Simulation summary

NaAg2AlF6 (space group R-3), neutral interstitial lithium, 30-atom supercell, elemental reference states / SevenNet-0 (machine-learned potential) / ΔE_f -1.84 eV
Ba6ZnHg2In3 (space group Immm) / r2SCAN meta-GGA / V/N 37.3 A^3/atom
TiIrGe (space group P63/mmc), substitutional tantalum impurity at the titanium site, 1 in every 12 substituted / r2SCAN meta-GGA / substitution energy 0.93 eV
TaRuCuPt3 (space group R3m) / HSE03 / mean density of states in a window of roughly ±0.4 eV centred on E_F 0.668 states/eV per atom